Calculated properties

Compound, Symmetry, Theory, Absorptive part of the interband relative permittivity at 0.5 eV, Absorptive part of the interband relative permittivity at 0.75 eV, Absorptive part of the interband relative permittivity at 1 eV, Absorptive part of the interband relative permittivity at 1.25 eV, Absorptive part of the interband relative permittivity at 1.5 eV, Absorptive part of the interband relative permittivity at 2 eV
BiSc₅, Cmmm, r2SCAN, 54, 46, 31, 21, 16, 13